Computed values

r2SCAN+rVV10 predicts that hydroxylated monoclinic HfO2(001) with 7.6 μ-OH per nm², after adsorbing 0.9 HF/nm² (1.05 nm² surface cell) has a ⟨q_Bader⟩, added H, CN_O = 1 of 0.60 e and a d_H-O (avg.), added H bound to 1 O of 0.964 angstrom.
r2SCAN gives an In atom (bonded to 6 O; to 5 O without the defect; 2.69 Å from the defect) at interstitial H (charge +1; as a hydroxyl; nearest metals Zn at 2.4 Å, In at 2.7 Å, Zn at 2.9 Å, Ga at 3.0 Å and Zn at 3.0 Å) in amorphous InGaZnO4 quenched at 3 K/ps (remark: such values missed their lab check, which had only other elements; a learned potential made the glass; includes a lasting rearrangement of the glass) a ¹¹⁵In NQCC (C_Q) of 200 MHz and a ηQ of 0.50.